First-principles data

Crystal & Symmetry & Case & Method & Remark & Surface energy [J/m²] \\
\hline
SnSiO4 & P21212 & (010) surface, 7.4 Å film & LDA & doubtful: it includes the strain energy of another functional's geometry & 1.39 \\
NiMnSeTe(11-20) slab & #156 & 5.8 Å slab & PBE & - & 0.18 \\
Ge3C(11-20) slab & #187 & 9.0 Å slab & PET-OMat-S (machine-learned potential) & - & -0.09 \\
Pb3Si2C(100) slab & #119 & 6.2 Å slab & MACE-MPA-0 (machine-learned potential) & - & 0.22 \\
Al2SeS(100) slab & #31 & 9.4 Å slab & LDA & doubtful: it includes the strain energy of another functional's geometry & 0.72 \\
CuAg2Co(110) slab & #99 & 3.8 Å slab & MACE-MPA-0 (machine-learned potential) & - & 1.05 \\
Mg4SSe3(11-20) slab & #160 & 6.2 Å slab & LDA & - & 0.63 \\
TiHfN(110) slab & #31 & 8.0 Å slab & PBEsol & - & 2.68 \\
rutile hafnium dioxide(110) slab & #136 & 13.5 Å slab & SevenNet-0 (machine-learned potential) & - & 0.97 \\
rock-salt SnSe & Fm-3m & (001) surface, 15.0 Å film & BLYP & doubtful: it includes the strain energy of another functional's geometry & 0.05 \\
IrSi2(111) slab & #225 & 13.1 Å slab & PET-OMat-S (machine-learned potential) & - & 0.97 \\
InTe (indium(II) telluride) & #12 & (010) slab, 6.7 Å slab & PET-MAD-S 1.6+D3(BJ) (machine-learned potential) & - & 0.61 \\